DFT (PBEsol) run on BaSnN2C2S2Cl2 (#6) (remark: doubtful) finished: reciprocal of the direction-averaged inverse hole effective mass = 0.950 m_e